Computed values

Crystal	Space group	System	Theory	Remark	Calculated band gap [eV]	expt.
Pd2Nb	Immm	at 3 GPa	HSE	-	0.00	-
Mn4WNb	P-3m1	+1% biaxial strain in the (0001) plane	r²SCAN	-	0.00	-
ordered Ti0.25Zr0.75Pt	Pmmm	-	r²SCAN	-	0.00	-
Zn3Cd2Se3Te2	R3m	at 2 GPa	evGW0@r2SCAN	-	1.15	-
CoOF	P4_12_12	on the lattice of TiOF	r²SCAN	doubtful: the gap is so narrow that the bands may be crossed or inverted	0.10	-
C4H4FN3O	P2_1/c	at 4 GPa	HSE06+D3	-	4.17	-
SnLaO2Br	I4mm	-	TASK	-	3.88	-
Zr3Zn2O8	C2/m	-	HSE	-	4.98	-
ordered Sn0.75Si0.25	Imm2	-	mBJ	-	0.00	-
Al4TeSeS2	P1	-	PBEsol0	-	2.66	-
AuAl3O6	P-1	at 2 GPa	HSE	-	3.32	-
Ga5NP4	Imm2	on the lattice of Ga5NAs4	GGA-PBEsol	-	0.00	-
Cd4SnTe5	R3m	-	HSE	-	1.31	-
PdTe	Fm-3m	-	AM05	-	0.00	PdTe (NiAs type, P63/mmc): band gap 0 eV (a metal, no gap)
Pd2Co	C2/m	no spin	HSE12s	-	0.00	-
CdBr2	-	sheet, on the lattice of CdCl2	GGA-PBEsol	-	3.31	-
TaVPd	P4mm	at 3 GPa	r²SCAN	-	0.00	-
ordered Cs1.5Na1.5Sb	P3m1	-	GGA-PBEsol	-	0.28	-
CdH12TeO9	R3	-	LDA	-	4.13	-
Pd2Rh2SbAs	P4mm	-1% uniaxial strain along [110]	MS-B86bl	-	0.00	-
Na2Zn2GeSn	P-6m2	on the lattice of Sr2Zn2GeSn	PBEsol+SOC	-	0.00	-
HfOBr2	R3m	at 0.5 GPa	rev-vdW-DF2	-	2.33	-
Ag2Cu3Rh4	Imm2	-	vdW-DF	-	0.00	-
Ba4SbTe2I	Cmme	-	rMGGAC	-	0.90	-